Calculated properties

compound; space group; method; result
La3In2Al2; C2/m; r2SCAN; "size of the Al NMR quadrupolar coupling CQ 2.15 MHz; highest pure quadrupole resonance frequency of aluminum 0.645 MHz"
Li2NbO3; Immm; r2SCAN; "size of the Nb NMR quadrupolar coupling CQ 22.2 MHz; highest pure quadrupole resonance frequency of niobium 3.55 MHz"
Cs3Rb3MgCl8; R-3m; r²SCAN+rVV10; "size of the Rb NMR quadrupolar coupling CQ 15.2 MHz; highest pure quadrupole resonance frequency of rubidium 7.93 MHz; EFG Vzz (Mg) 0.049 ×10²¹ V/m²; electric field gradient asymmetry η at the magnesium nucleus 0.00; size of the Mg NMR quadrupolar coupling CQ 0.235 MHz; highest pure quadrupole resonance frequency of magnesium 0.070 MHz"
monoclinic Ba2SrF8; C2/m; r2SCAN; "size of the Sr NMR quadrupolar coupling CQ 34.1 MHz; highest pure quadrupole resonance frequency of strontium 5.36 MHz"
monoclinic Ga2HfBr4Cl2; C2/m; r²SCAN+rVV10; "size of the Hf NMR quadrupolar coupling CQ 1068 MHz; highest pure quadrupole resonance frequency of hafnium 228 MHz; EFG Vzz (Br) -10.9 ×10²¹ V/m²; electric field gradient asymmetry η at the bromine nucleus 0.60; size of the Br NMR quadrupolar coupling CQ 81.6 MHz; highest pure quadrupole resonance frequency of bromine 43.2 MHz"
KCrBrCl2; P4/mmm; r²SCAN+U+rVV10; "size of the Br NMR quadrupolar coupling CQ 173 MHz; highest pure quadrupole resonance frequency of bromine 86.6 MHz; EFG Vzz (Cl) 12.9 ×10²¹ V/m²; electric field gradient asymmetry η at the chlorine nucleus 0.07; size of the Cl NMR quadrupolar coupling CQ 25.6 MHz; highest pure quadrupole resonance frequency of chlorine 12.8 MHz"
tetragonal VRh5Zn2; I4/mmm; r2SCAN; "size of the Zn NMR quadrupolar coupling CQ 3.36 MHz; highest pure quadrupole resonance frequency of zinc 1.01 MHz"
tetragonal VMo4Si3; I4/mcm; r2SCAN; "size of the Mo NMR quadrupolar coupling CQ 1.79 MHz; highest pure quadrupole resonance frequency of molybdenum 0.488 MHz"
rhombohedral Sr2ScNi9; R-3m; r2SCAN; "size of the Sc NMR quadrupolar coupling CQ 20.0 MHz; highest pure quadrupole resonance frequency of scandium 4.29 MHz"
rhombohedral Ni(ClO4)2; R-3; r²SCAN+rVV10; "size of the Cl NMR quadrupolar coupling CQ 6.71 MHz; highest pure quadrupole resonance frequency of chlorine 3.35 MHz"
tetragonal Sr2CuPdO4; P4/mmm; r²SCAN+U; "size of the Cu NMR quadrupolar coupling CQ 34.4 MHz; highest pure quadrupole resonance frequency of copper 17.2 MHz; EFG Vzz (O) 14.5 ×10²¹ V/m²; electric field gradient asymmetry η at the oxygen nucleus 0.30; size of the O NMR quadrupolar coupling CQ 8.95 MHz; highest pure quadrupole resonance frequency of oxygen 2.64 MHz"
monoclinic Mn2RuSe4; C2/m; r2SCAN; "size of the Ru NMR quadrupolar coupling CQ 38.7 MHz; highest pure quadrupole resonance frequency of ruthenium 11.6 MHz"
tetragonal BaMg2IrGa; P4/mmm; r2SCAN; "size of the Mg NMR quadrupolar coupling CQ 23.6 MHz; highest pure quadrupole resonance frequency of magnesium 6.99 MHz; EFG Vzz (Ga) -21.2 ×10²¹ V/m²; electric field gradient asymmetry η at the gallium nucleus 0.00; size of the Ga NMR quadrupolar coupling CQ 87.7 MHz; highest pure quadrupole resonance frequency of gallium 43.9 MHz"
La2Pd6Ge; C2/m; r2SCAN; "size of the Ge NMR quadrupolar coupling CQ 31.3 MHz; highest pure quadrupole resonance frequency of germanium 5.13 MHz"
trigonal CsSrVBr6; P312; r²SCAN+U+rVV10; "size of the Sr NMR quadrupolar coupling CQ 24.8 MHz; highest pure quadrupole resonance frequency of strontium 4.13 MHz; EFG Vzz (V) 7.06 ×10²¹ V/m²; electric field gradient asymmetry η at the vanadium nucleus 0.00; size of the V NMR quadrupolar coupling CQ 8.87 MHz; highest pure quadrupole resonance frequency of vanadium 1.90 MHz"
Sr2Cu3InSn4; P-4m2; r2SCAN; "size of the In NMR quadrupolar coupling CQ 112 MHz; highest pure quadrupole resonance frequency of indium 18.7 MHz"